gaseous TeO3, name: tellurium trioxide
functional: binary-encounter-Bethe (BEB) theory on G0W0 levels//ωB97X-D3(BJ)
remark: not checked against measurements
ionization rate constant Kiz for Maxwellian electrons at Te = 2 eV: 7.7e-17 m³/s
ionization rate constant Kiz for Maxwellian electrons at Te = 3 eV: 9.1e-16 m³/s
ionization rate constant Kiz for Maxwellian electrons at Te = 5 eV: 7.7e-15 m³/s
ionization rate constant Kiz for Maxwellian electrons at Te = 10 eV: 4.8e-14 m³/s

gaseous Co(CO)4, name: tetracarbonylcobalt
functional: binary-encounter-Bethe (BEB) theory on G0W0 levels//ωB97X-D3(BJ)
remark: not checked against measurements
ionization rate constant Kiz for Maxwellian electrons at Te = 2 eV: 4.1e-16 m³/s
ionization rate constant Kiz for Maxwellian electrons at Te = 3 eV: 2.6e-15 m³/s
ionization rate constant Kiz for Maxwellian electrons at Te = 5 eV: 1.6e-14 m³/s
ionization rate constant Kiz for Maxwellian electrons at Te = 10 eV: 8.7e-14 m³/s

gaseous RhF2Cl, name: chlorodifluororhodium
functional: binary-encounter-Bethe (BEB) theory on G0W0 levels//ωB97X-D3(BJ)
remark: not checked against measurements
ionization rate constant Kiz for Maxwellian electrons at Te = 2 eV: 1.3e-16 m³/s
ionization rate constant Kiz for Maxwellian electrons at Te = 3 eV: 1.4e-15 m³/s
ionization rate constant Kiz for Maxwellian electrons at Te = 5 eV: 1.1e-14 m³/s
ionization rate constant Kiz for Maxwellian electrons at Te = 10 eV: 6.3e-14 m³/s

gaseous PHCl2, name: dichlorophosphine
functional: binary-encounter-Bethe (BEB) theory on G0W0 levels//ωB97X-D3(BJ)
remark: not checked against measurements
ionization rate constant Kiz for Maxwellian electrons at Te = 2 eV: 2.3e-16 m³/s
ionization rate constant Kiz for Maxwellian electrons at Te = 3 eV: 2.1e-15 m³/s
ionization rate constant Kiz for Maxwellian electrons at Te = 5 eV: 1.5e-14 m³/s
ionization rate constant Kiz for Maxwellian electrons at Te = 10 eV: 7.8e-14 m³/s

gaseous Ag(O2CH), name: (formato)silver
functional: binary-encounter-Bethe (BEB) theory on Hartree-Fock orbitals with an ωB97M-V threshold
remark: not checked against measurements
ionization rate constant Kiz for Maxwellian electrons at Te = 2 eV: 1.7e-16 m³/s
ionization rate constant Kiz for Maxwellian electrons at Te = 3 eV: 1.4e-15 m³/s
ionization rate constant Kiz for Maxwellian electrons at Te = 5 eV: 1e-14 m³/s

gaseous InMe(NHMe), name: methyl(methylamido)indium
functional: binary-encounter-Bethe (BEB) theory on G0W0 levels//ωB97X-D3(BJ)
remark: not checked against measurements
ionization rate constant Kiz for Maxwellian electrons at Te = 2 eV: 8.7e-16 m³/s
ionization rate constant Kiz for Maxwellian electrons at Te = 3 eV: 4.9e-15 m³/s
ionization rate constant Kiz for Maxwellian electrons at Te = 5 eV: 2.5e-14 m³/s
ionization rate constant Kiz for Maxwellian electrons at Te = 10 eV: 1.1e-13 m³/s

gaseous Ni(NMe2)2, name: bis(dimethylamido)nickel
functional: binary-encounter-Bethe (BEB) theory on G0W0 levels//ωB97X-D3(BJ)
remark: not checked against measurements; a ground state's spin is unsure
ionization rate constant Kiz for Maxwellian electrons at Te = 2 eV: 9.7e-16 m³/s
ionization rate constant Kiz for Maxwellian electrons at Te = 3 eV: 5.8e-15 m³/s
ionization rate constant Kiz for Maxwellian electrons at Te = 5 eV: 3.2e-14 m³/s
ionization rate constant Kiz for Maxwellian electrons at Te = 10 eV: 1.5e-13 m³/s

gaseous HCN, name: hydrogen cyanide
functional: binary-encounter-Bethe (BEB) theory on G0W0 levels//ωB97X-D3(BJ)
remark: not checked against measurements
ionization rate constant Kiz for Maxwellian electrons at Te = 2 eV: 2.5e-17 m³/s
ionization rate constant Kiz for Maxwellian electrons at Te = 3 eV: 3.4e-16 m³/s
ionization rate constant Kiz for Maxwellian electrons at Te = 5 eV: 3.1e-15 m³/s
ionization rate constant Kiz for Maxwellian electrons at Te = 10 eV: 2e-14 m³/s

gaseous n-C4H10, name: butane
functional: binary-encounter-Bethe (BEB) theory on G0W0 levels//ωB97X-D3(BJ)
remark: not checked against measurements
ionization rate constant Kiz for Maxwellian electrons at Te = 2 eV: 1.5e-16 m³/s
ionization rate constant Kiz for Maxwellian electrons at Te = 3 eV: 1.7e-15 m³/s
ionization rate constant Kiz for Maxwellian electrons at Te = 5 eV: 1.3e-14 m³/s
ionization rate constant Kiz for Maxwellian electrons at Te = 10 eV: 7.8e-14 m³/s

gaseous Ta(SiMe3)Cl4, name: tetrachloro(trimethylsilyl)tantalum
functional: binary-encounter-Bethe (BEB) theory on G0W0 levels//ωB97X-D3(BJ)
remark: not checked against measurements
ionization rate constant Kiz for Maxwellian electrons at Te = 2 eV: 7.1e-16 m³/s
ionization rate constant Kiz for Maxwellian electrons at Te = 3 eV: 6.3e-15 m³/s
ionization rate constant Kiz for Maxwellian electrons at Te = 5 eV: 4.4e-14 m³/s
ionization rate constant Kiz for Maxwellian electrons at Te = 10 eV: 2.3e-13 m³/s

gaseous RuF2(CO)4, name: tetracarbonyldifluororuthenium
functional: binary-encounter-Bethe (BEB) theory on G0W0 levels//ωB97X-D3(BJ)
remark: not checked against measurements
ionization rate constant Kiz for Maxwellian electrons at Te = 2 eV: 2.3e-16 m³/s
ionization rate constant Kiz for Maxwellian electrons at Te = 3 eV: 2.2e-15 m³/s
ionization rate constant Kiz for Maxwellian electrons at Te = 5 eV: 1.7e-14 m³/s
ionization rate constant Kiz for Maxwellian electrons at Te = 10 eV: 1e-13 m³/s

gaseous SiCl(NH2)3, name: triaminochlorosilane
functional: binary-encounter-Bethe (BEB) theory on G0W0 levels//ωB97X-D3(BJ)
remark: not checked against measurements
ionization rate constant Kiz for Maxwellian electrons at Te = 2 eV: 3.6e-16 m³/s
ionization rate constant Kiz for Maxwellian electrons at Te = 3 eV: 3e-15 m³/s
ionization rate constant Kiz for Maxwellian electrons at Te = 5 eV: 2e-14 m³/s
ionization rate constant Kiz for Maxwellian electrons at Te = 10 eV: 1e-13 m³/s

gaseous BMe2(SMe), name: (methanethiolato)dimethylborane
functional: binary-encounter-Bethe (BEB) theory on G0W0 levels//ωB97X-D3(BJ)
remark: not checked against measurements
ionization rate constant Kiz for Maxwellian electrons at Te = 2 eV: 4e-16 m³/s
ionization rate constant Kiz for Maxwellian electrons at Te = 3 eV: 3.3e-15 m³/s
ionization rate constant Kiz for Maxwellian electrons at Te = 5 eV: 2.2e-14 m³/s
ionization rate constant Kiz for Maxwellian electrons at Te = 10 eV: 1.1e-13 m³/s

gaseous Ta(NMe2)4, name: tetrakis(dimethylamido)tantalum
functional: binary-encounter-Bethe (BEB) theory on G0W0 levels//ωB97X-D3(BJ)
remark: not checked against measurements
ionization rate constant Kiz for Maxwellian electrons at Te = 2 eV: 3.4e-15 m³/s
ionization rate constant Kiz for Maxwellian electrons at Te = 3 eV: 1.6e-14 m³/s
ionization rate constant Kiz for Maxwellian electrons at Te = 5 eV: 7.5e-14 m³/s
ionization rate constant Kiz for Maxwellian electrons at Te = 10 eV: 3.3e-13 m³/s

gaseous ZnCl(NSi2H6), name: chloro(disilylamido)zinc
functional: binary-encounter-Bethe (BEB) theory on G0W0 levels//ωB97X-D3(BJ)
remark: not checked against measurements
ionization rate constant Kiz for Maxwellian electrons at Te = 2 eV: 3.1e-16 m³/s
ionization rate constant Kiz for Maxwellian electrons at Te = 3 eV: 3e-15 m³/s
ionization rate constant Kiz for Maxwellian electrons at Te = 5 eV: 2.1e-14 m³/s
ionization rate constant Kiz for Maxwellian electrons at Te = 10 eV: 1.1e-13 m³/s

gaseous AlH3(AsH3), name: (arsine)trihydridoaluminium
functional: binary-encounter-Bethe (BEB) theory on G0W0 levels//ωB97X-D3(BJ)
remark: not checked against measurements
ionization rate constant Kiz for Maxwellian electrons at Te = 2 eV: 3.3e-16 m³/s
ionization rate constant Kiz for Maxwellian electrons at Te = 3 eV: 2.8e-15 m³/s
ionization rate constant Kiz for Maxwellian electrons at Te = 5 eV: 1.8e-14 m³/s
ionization rate constant Kiz for Maxwellian electrons at Te = 10 eV: 8.4e-14 m³/s